We ran DFT (PBEsol) on ClF₅TiZr in I4mm (remark: not the ground state) and found that its density of states within about 0.4 eV of the Fermi level is 0.437 states/eV per atom, its spin polarisation near the Fermi level is 85.27 %, its highest zone-centre vibration of the computed cell is 510.4 cm⁻¹ and its largest spin moment on one atom is 1.177 μB.
We ran DFT (PBEsol) on Ge₂HfNbTa₂ in Cmcm and found that its density of states within about 0.4 eV of the Fermi level is 0.471 states/eV per atom.